Computed values

With r²SCAN, we obtain for an Au_Al center in hexagonal AgAlO2 (silver aluminate) in P63/mmc (1 in 8) a unit cell dimension a of 2.931 Å, a length of lattice vector c of 12.32 Å, a mean dopant–neighbour distance over the 6 closest atoms of 2.130 Å and a per-atom volume change ΔV/V_0 of 4.161 %.
With r²SCAN, we obtain for a Ge_In center in cubic F1 In2 La6 N1 in Fm-3m (1 in 8) an average DOS within approximately ±0.4 eV of the Fermi level of 0.726 states/eV per atom.
Calculations on a (100) slab of Al4 Co1 Ru3 (about 8 Å thick ({110} on the underlying cubic axes), with Si for the outermost Al) with r²SCAN (remark: doubtful) yield an average DOS within approximately ±0.2 eV of the Fermi level of 0.436 states/eV per atom.
Calculations on hexagonal Ag2 Ba1 in P6/mmm with PBEsol yield a lowest zone-center optical phonon frequency (negative if imaginary) of 69.00 1/cm.
Calculations on the (100) surface of LaSnSe in I4/mmm (4.2 Å film) with LDA yield an E_vac − E_F of 4.74 eV.
With v2-sregTM, we obtain for Pt3Pd in P63/mmc an average DOS within approximately ±0.2 eV of the Fermi level of 1.815 states/eV per atom.
With PBEsol, we obtain for a (100) slab of In1 Pt1 Rh1 Sc1 (about 11 Å thick) an average DOS within approximately ±0.2 eV of the Fermi level of 0.434 states/eV per atom.
With r2SCAN+SOC, we obtain for a Ga_Si center in monoclinic Ge2 Hf3 Ni4 Si2 in C2/m (1 in 6) (remark: doubtful: it includes the strain energy of another functional's geometry) a substitution energy of 0.82 eV.
With PBEsol, we obtain for orthorhombic Cu2 V1 in Immm (remark: doubtful: it relaxed to a cell whose proportions differ from the given one's by over 8%) an average DOS within approximately ±0.4 eV of the Fermi level of 0.880 states/eV per atom.
Calculations on an Al_Ni^{0} center (site 1 of 2) in trigonal Ag1 Al6 Cu1 Ni2 in P3m1 (40-atom cell, from the pure elements) with SCAN (remark: doubtful: it includes the strain energy of another functional's geometry) yield an energy of formation of 2.75 eV.
Calculations on a W_Ti center in tetragonal ordered Hf0.5Ti0.5CuGe2 in P4mm (1 in 4) with PET-MAD-S 1.6 (machine-learned potential) yield a substitution energy of 1.85 eV.
Calculations on a Mg_Na center (site 3 of 3) in rhombohedral Cl6 In1 Na3 in R3 (1 in 9) with PBEsol yield a net magnetic moment of the simulation cell (spin only) of 1 Bohr magnetons and a largest atomic spin magnetic moment of 0.387 Bohr magnetons.